DFT (r2SCAN) gives rhombohedral Cs₂Li₂ZnF₆ (space group R3̄m, #166) an average QTAIM charge of Cs of 0.91 e, an average QTAIM charge of Li of 0.90 e, an average QTAIM charge of Zn of 1.51 e and an average QTAIM charge of F of -0.86 e.
r2SCAN+U shifted to the HSE06 gap predicts that Sr3FeO4F (space group I4/mcm) has a refractive index for 589 nm light polarised normal to the c axis of 1.86 and an index of refraction along c at a wavelength of 589 nm of 1.90.
DFT (r2SCAN) predicts that orthorhombic Ca₂AlGe (space group Amm2, #38) has an elastic constant C44 of 26.7 GPa, an elastic constant C55 of 38.4 GPa and an elastic constant C66 of 43.0 GPa.
DFT (r2SCAN) predicts that orthorhombic NaTl (space group Cmcm, #63) has a DOS at the Fermi level (SOC included) of 0.43 per eV per atom.